With r2SCAN, we obtain for LaY(AsO4)2 [I-4] a closest As–O contact distance of 1.70 Å, a closest Y–O contact distance of 2.38 Å and a closest La–O contact distance of 2.47 Å.

Calculations on CaAgCl4 [I41md] with r2SCAN+rVV10 yield a closest Ag–Cl contact distance of 2.46 Å and a closest Ca–Cl contact distance of 2.70 Å.

With r2SCAN, we obtain for La2NbN3 [C2/c] a closest Nb–N contact distance of 1.99 Å and a closest La–N contact distance of 2.52 Å.

Calculations on K2Al2H2O3 [C2/m] with r2SCAN yield a closest Al–H contact distance of 1.65 Å, a closest Al–O contact distance of 1.74 Å, a closest K–O contact distance of 2.68 Å and a closest K–H contact distance of 2.71 Å.

With r2SCAN+rVV10, we obtain for InTiS2 [P3m1] a closest Ti–S contact distance of 2.42 Å and a closest In–S contact distance of 2.80 Å.

With r2SCAN, we obtain for La4Pd3Au5 [Pm] a closest Pd–Au contact distance of 2.80 Å, a shortest Au–Au distance of 2.85 Å and a closest La–Pd contact distance of 3.04 Å.

With r2SCAN+rVV10, we obtain for Cs2MoSe4 [Pnma] a closest Mo–Se contact distance of 2.31 Å and a closest Cs–Se contact distance of 3.55 Å.

With r2SCAN, we obtain for Hf6MnGe2 [P-62m] a closest Hf–Mn contact distance of 2.60 Å and a closest Hf–Ge contact distance of 2.82 Å.

With r2SCAN+U, we obtain for RhMoO4 [I41md] a closest Mo–O contact distance of 1.94 Å and a closest Rh–O contact distance of 1.99 Å.

Calculations on Ta4CoCu [P4/mcc] with r2SCAN yield a shortest Co–Co distance of 2.45 Å, a shortest Cu–Cu distance of 2.45 Å and a closest Ta–Co contact distance of 2.58 Å.

Calculations on VNi2Ir8 [C2/m] with r2SCAN yield a shortest Ir–Ir distance of 2.62 Å, a closest Ni–Ir contact distance of 2.63 Å and a closest V–Ir contact distance of 2.65 Å.

Calculations on CsSbSiS4 [P21/m] with r2SCAN+rVV10 yield a closest Si–S contact distance of 2.06 Å, a closest Sb–S contact distance of 2.51 Å and a closest Cs–S contact distance of 3.43 Å.

Calculations on Na3Sr3SbP2 [P-62m] with r2SCAN+rVV10 yield a closest Na–P contact distance of 2.96 Å, a closest Na–Sb contact distance of 3.04 Å and a closest Sr–P contact distance of 3.26 Å.

Calculations on SrAlI [R3m] with r2SCAN+rVV10 yield a shortest Al–Al distance of 2.63 Å and a closest Sr–I contact distance of 3.26 Å.

With r2SCAN, we obtain for CsCuGeF6 [C2] a closest Ge–F contact distance of 1.78 Å, a closest Cu–F contact distance of 1.91 Å and a closest Cs–F contact distance of 2.98 Å.

Calculations on BaRu2O8 [C2/m] with r2SCAN yield a closest Ru–O contact distance of 1.72 Å and a closest Ba–O contact distance of 2.74 Å.

Calculations on CsScGeSe3 [P21/m] with r2SCAN+rVV10 yield a closest Ge–Se contact distance of 2.43 Å, a closest Sc–Se contact distance of 2.66 Å and a closest Cs–Se contact distance of 3.56 Å.

With r2SCAN, we obtain for ScPt3Zn2 [P4/mmm] a closest Pt–Zn contact distance of 2.65 Å and a closest Sc–Pt contact distance of 2.83 Å.

With r2SCAN+rVV10, we obtain for PdV2S6 [C2/m] a closest Pd–S contact distance of 2.33 Å and a closest V–S contact distance of 2.35 Å.

With r2SCAN, we obtain for Ag2Ga [Cmc21] a closest Ag–Ga contact distance of 2.67 Å.

With r2SCAN+rVV10, we obtain for Cs3KNa2Bi2 [P3m1] a closest Na–Bi contact distance of 3.36 Å, a closest K–Na contact distance of 3.79 Å, a closest Cs–Na contact distance of 3.89 Å, a closest Cs–Bi contact distance of 3.90 Å and a closest Cs–K contact distance of 3.95 Å.

Calculations on TiSnSe3 [P21/m] with r2SCAN+rVV10 yield a closest Ti–Se contact distance of 2.55 Å and a closest Sn–Se contact distance of 2.69 Å.

Calculations on Ti2MnFeIr2Al2 [P-4m2] with r2SCAN yield a closest Ti–Fe contact distance of 2.58 Å, a closest Ti–Ir contact distance of 2.58 Å, a closest Fe–Al contact distance of 2.60 Å, a closest Ir–Al contact distance of 2.60 Å and a closest Mn–Al contact distance of 2.65 Å.

With r2SCAN, we obtain for LiScSi2O6 [P21/c] a closest Si–O contact distance of 1.60 Å, a closest Sc–O contact distance of 2.00 Å and a closest Li–O contact distance of 2.05 Å.

With r2SCAN, we obtain for CaMg5Au6 [P2/m] a closest Mg–Au contact distance of 2.77 Å and a closest Ca–Au contact distance of 2.95 Å.

Calculations on Y2RuSn [P4/mmm] with r2SCAN yield a closest Y–Ru contact distance of 2.93 Å and a closest Y–Sn contact distance of 3.38 Å.

With r2SCAN, we obtain for TiVAu [P4/nmm] a shortest V–V distance of 2.66 Å and a closest Ti–Au contact distance of 2.73 Å.

With r2SCAN, we obtain for Li4SnRuO6 [C2] a closest Ru–O contact distance of 1.98 Å, a closest Li–O contact distance of 2.05 Å and a closest Sn–O contact distance of 2.06 Å.

Calculations on La4N2S3 [C2/m] with r2SCAN+rVV10 yield a closest La–N contact distance of 2.25 Å and a closest La–S contact distance of 2.90 Å.

Calculations on RaAt2 [Fm-3m] with r2SCAN+rVV10 yield a closest Ra–At contact distance of 3.74 Å.

With r2SCAN, we obtain for La5Rh2Bi [I4/mcm] a closest La–Rh contact distance of 2.94 Å and a closest La–Bi contact distance of 3.51 Å.

With r2SCAN+rVV10, we obtain for Sn2GeTe3 [Immm] a closest Ge–Te contact distance of 3.01 Å and a closest Sn–Te contact distance of 3.11 Å.